Computed values

amorphous SiO2 with 4.1 OH per nm², band of the O-H stretch of OH bonded to Si (2 modes per cell) at the reacting site before the step O-H* + SiH3(NiPr2) → O-SiH3* + HNiPr2, 1.5 nm² cell | PBEsol (remark: not checked against measurements; one small patch, and a learned potential made the glass; rough, from few k-points) | in-plane IR intensity per cell (x + y): 110 km/mol